First-principles data

| formula | system | method | remark | absolute IR intensity A per cell (E ∥ surface, both directions summed) [km/mol] |
|---|---|---|---|---|
| α-cristobalite SiO2(101) surface with 4.9 single silanol groups per nm² | band of the bend of CH bonded to two C and Mg (the 3rd highest in wavenumber of 4 such; 2 modes per cell) at the reacting site after the step O-SiMe3* + MgCp2 → O-Mg(C5H5)* + Si(C5H5)Me3 (earlier: SiMe3(NMe2) binds at O-H and loses NMe2 as HNMe2), 1.6 nm² supercell | DFT (PBEsol) | not checked against measurements; the product may have lower forms; rough, from few k-points | 20 |